Simulation summary

crystal & space group & method & enthalpy of mixing ΔH$_{mix}$ with respect to pure P63/mmc silicon and P63/mmc carbon [meV/atom] \\
\hline
trigonal Si$_{3}$C & No. 157 & DFT-LDA & 59.78 \\